Calculated properties

| Crystal | Symmetry | Functional | Density of states within about 0.2 eV of the Fermi level [states/eV per atom] |
|---|---|---|---|
| HfTaCN | P3m1 | OFR2 | 0.458 |